Calculated properties

Within transition-state theory on HSE06-D3(BJ)//r2SCAN+rVV10 with a ωB97M-V cluster correction, the etch step H2O2(g) → H2O (near the surface, with no covalent bond to it) + O (on its neighbour Si and a further Si), with the surface's Si-Si parted (the first reaction of H2O2 near the Si-Si back bond of (*Si)2(*SiH)SiH) on Si(100)-(2×1) slab fully H-capped at the dimers, one H per dimer atom (1.18 nm² cell) (remark: r2SCAN+rVV10 missed its lab check on barriers; another bond may react more easily) is found to have a log10 r (r in s⁻¹ per free site) from the gas phase at 1 Torr, 25 °C of -16.5, a log10 r (r in s⁻¹ per free site) from the gas phase at 1 Torr, 250 °C of -8.5, a log10 r (r in s⁻¹ per free site) from the gas phase at 1 Torr, 600 °C of -4.1, a common logarithm of the elementary-step rate constant in s⁻¹ at 25 °C, referenced to the adsorbed state of -10.2, a common logarithm of the elementary-step rate constant in s⁻¹ at 250 °C, referenced to the adsorbed state of -0.7 and a common logarithm of the elementary-step rate constant in s⁻¹ at 600 °C, referenced to the adsorbed state of 4.3.
The reaction SnH4(g) → SnH3* + H* (dissociative adsorption) at neighbouring atoms of two dimers in one row (bare Ge and bare Ge) on bare Si(001)-2×1 surface (2.36 nm² cell) was studied in transition-state theory on r2SCAN+rVV10 (remark: this method missed its lab check on barriers; a barrierless path may exist; a state with two lone dangling bonds may have a lower, spin-polarized form), where its log10 r (r in s⁻¹ per free site), from the gas phase at 1 Torr and 600 °C equals 4.2, its log10 r (r in s⁻¹ per free site), from the gas phase at 1 Torr and 800 °C equals 3.9, its log10 r (r in s⁻¹ per free site), from the gas phase at 1 Torr and 1000 °C equals 3.8, its log k (base 10, s⁻¹) referenced to the adsorbed state, T = 400 °C equals 10.6, its log k (base 10, s⁻¹) referenced to the adsorbed state, T = 600 °C equals 10.9 and its log k (base 10, s⁻¹) referenced to the adsorbed state, T = 800 °C equals 11.1.